DFT results

Within rev-vdW-DF2 on r2SCAN+rVV10 geometries, single Pt atom on freestanding monolayer h-BN with a tetravacancy (one B and its three nearest neighbours missing) (remark: the same calculation in r2SCAN+rVV10 missed its lab check) is found to have an E_sheet + E_free atom − E_sheet+atom at the most stable site of 5.96 eV and a ΔE at the most stable site, relative to an adatom on the defect-free sheet of -4.18 eV.
An O atom (bonded to 1 In and 3 Zn at 1.94 to 2.23 Å) in a-InGaZnO4 cooled at a rate of 3 × 10¹² K/s (defect-free, quenched sample 8) was studied in r2SCAN with semicore states (remark: such values missed their lab check; a learned potential made the glass), where its oxygen-17 quadrupolar coupling C_Q equals -2.33 MHz.
Within transition-state theory on r2SCAN+rVV10, the reaction Si-O + HF → Si-F + H-O of one molecule with one Si-O bond in Si2N2O (amorphous) (at one 1.63 Å bond picked for a low transition state, with the attacked Si bonded to 3 O and 1 N, and the leaving O to 2 Si at an angle of 120° to the bond) (remark: not checked against measurements; a learned potential made the glass; the attacked bond doesn't fully break; no tunnelling or back reaction) is found to have a log10 of the pre-exponential factor in s⁻¹ at 900 °C, including the zero-point contribution of 12.6.
A C atom (bonded to 4 C) of intact adsorbed tBuCOOH on Ru(0001) with one hcp-bound O atom per four top-layer Ru atoms (2×2 periodicity) (coverage 0.99 per nm²) was studied in r2SCAN ΔSCF on r2SCAN+rVV10 geometries (remark: not checked against measurements; the hole is probably overscreened in this small cell), where its core-level C 1s binding-energy shift (relative to C bonded to 4 C in gaseous tBuCOOH, after adding the adsorbate-free surface's work function) equals -0.48 eV and its final-state (screening) part of the C 1s shift (relative to C bonded to 4 C in gaseous tBuCOOH, after adding the adsorbate-free surface's work function) equals -1.44 eV.
the H2O2 + Si(OH)2(SiH3)2 reaction yielding Si(OH)2(OOH)(SiH3) + SiH4 in water (undissociated molecules at 1 mol/L in pure water, no explicit solvent) was studied in LC-ωPBE-D3(BJ)/SMD//B3LYP-D4 (remark: checked against only a few measurements), where its Gibbs free energy of reaction at 25 °C equals -87.5 kJ mol⁻¹.
Within PBEsol, the band of the N-H stretch of hydrogen-bonded NH bonded to two Si (2 modes per cell) on amorphous Si3N4 surface terminated with 4.3 NH2 and 4.3 NH groups per nm² (1.2 nm² cell) (remark: one small patch, and a learned potential made the glass) is found to have a mean bond length ⟨r⟩ of the stretching bonds of 1.032 Å.
Within r2SCAN on HSE06 geometries, a pair made of Mg incorporated on the Si sublattice and an O vacancy in low quartz (SiO2) (charge +1, spin 1/2, about C1 symmetry) (remark: HSE06, which gave the structure, may spread the hole too far) is found to have a N↑ − N↓ summed over all Mg atoms of -0.01 electrons, a N↑ − N↓ summed over all O atoms of 1.02 electrons and a N↑ − N↓ summed over all Si atoms of -0.01 electrons.
Within transition-state theory on rev-vdW-DF2//r2SCAN+rVV10, the reaction Si-H* + SiH3Cl → Si-SiH2Cl* + H2 on Si(100)-(2×1) with two H per dimer, one on each dimer atom (1.18 nm² cell, gas at 10 Pa) (remark: this method missed its lab check on sticking probabilities; with estimated vibrations) is found to have a base-10 logarithm of the unimolecular rate constant from the adsorbed state in s⁻¹ at 250 °C of -5.7.
the gas-phase dissociative ionization e⁻ + Te(SiMe3)Cl → Te(SiMe3) + Cl⁺ + 2 e⁻ was studied in ωB97M-V//ωB97X-D3(BJ) (remark: not checked against measurements), where its minimum energy thermochemically required for the reaction at 0 K equals 15.58 eV.
gaseous BH(PH3) (name: hydrido(phosphine)boron) was studied in ωB97M-V without VV10//ωB97X-D3(BJ), where its magnitude of the dipole moment equals 3.08 D.
free-standing monolayer PdS2 (pentagonal) was studied in rev-vdW-DF2 (remark: such values missed their lab check), where its VBM relative to the vacuum level equals -5.78 eV.
Hf0.5Zr0.5O2 with the monoclinic P21/c structure, Y acceptors on 6.25% of the cation sublattice, O-site vacancies (1.56%) providing charge compensation (clamped to the polar phase's (111) plane at +3% biaxial strain, in its own lowest orientation, one quasi-random Hf15Zr15Y2O63 cell) was studied in LDA (remark: not checked against measurements), where its one third of the trace of the static dielectric tensor at fixed strain equals 19.3, its clamped out-of-plane static dielectric constant, long axis tilted ~55° and 2-fold axis ~55° from the film normal, the normal lying within the obtuse angle equals 19.2, its average high-frequency dielectric constant ε∞ equals 5.17, its smallest principal component of the clamped static dielectric tensor equals 16.2, its intermediate principal static dielectric constant at constant strain equals 20.3 and its largest principal static εr at constant strain equals 21.4.